Computed values

Crystal; Symmetry; Case; Functional; Remark; Result
cobalt digermanide; Cmce, #64; under an applied pressure of 8 GPa; DFT-PBEsol; -; atomic volume 13.4 Å³/atom
MoPb2; P6222, #180; -; PET-OMat-S (machine-learned potential); without LO-TO splitting; ω_max(Γ) 146 cm^-1
cobalt antimony sulfide; P213, #198; -; DFT (LDA); -; mh* (harmonic average over directions) 0.532 m₀
WMoSSe3; P3m1; +2% biaxial strain in the (0001) plane, other dimensions held; CHGNet 0.3.0+D3(BJ) (machine-learned potential); -; "ΔE vs. the undeformed cell 11.56 meV per atom; average in-plane stress (tensile positive) 4.534 GPa"
Ta5Nb3C8; R3m, #160; uniaxially strained by +1.5% along [0001]; DFT-PBE; -; average transverse strain -0.387 %
GeSi9; R3m, #160; -; GFN1-xTB (tight binding); -; atomic volume 22.2 Å³/atom
CoPt7Ni6; C2/m, #12; uniaxially strained by +1% along [001]; DFT (LDA); -; total magnetic moment per atom 0.47 μB per atom
FePb2TaO6; Fm-3m, #225; (111)-plane biaxial strain: -2%; PET-OMat-S (machine-learned potential); -; atomic volume 12.4 Å³/atom
ZrTiCr4; P-3m1, #164; -; DFT-PBE; -; maximum site-projected spin moment 0.000 Bohr magnetons
AuInTe2; P3m1, #156; -; PET-OMat-S (machine-learned potential); without LO-TO splitting; ω_max(Γ) 159 cm^-1
chromium niobate; I-4m2, #119; (110)-plane biaxial strain: +1%; DFT-PBEsol; -; "DOS within ~0.2 eV of EF 0.150 states/eV per atom; spin polarization near EF 72.08 %; ΔE vs. the undeformed cell 1.365 meV per atom; average in-plane stress (tensile positive) 1.970 GPa"
LaPt2GeSn; Pmm2, #25; +3% axial strain along [001] at fixed cross-section; DFT-PBEsol; -; "mean nearest-neighbor separation 2.736 angstrom; shortest Ge–neighbor distance in the first coordination shell 2.490 angstrom; maximum first-shell Ge–neighbour separation r_max 2.643 angstrom"